Computed values

Calculations on hcp Cu with RPA@r²SCAN yield a structural energy difference ΔE relative to the fcc phase of -16.20 meV/atom.
With DFT-LDA, we obtain for Xe (space group Im$\bar{3}$m, cubic) a structural energy difference ΔE relative to the fcc phase of 12.08 meV/atom.
With r²SCAN+D3(BJ), we obtain for body-centered cubic Ar a structural energy difference ΔE relative to the fcc phase of 4.92 meV/atom.
With MEAM (force field), we obtain for Ni (space group Im-3m) a structural energy difference ΔE relative to the fcc phase of 160.7 meV/atom.
With rVV10, we obtain for Kr (space group Im$\bar{3}$m, cubic) a structural energy difference ΔE relative to the fcc phase of 7.32 meV/atom.
With rVV10, we obtain for Rn (space group Im$\bar{3}$m, cubic) a structural energy difference ΔE relative to the fcc phase of 11.93 meV/atom.
Calculations on hexagonal close-packed Rh with PET-OMat-S (machine-learned potential) yield a structural energy difference ΔE relative to the fcc phase of 39.91 meV/atom.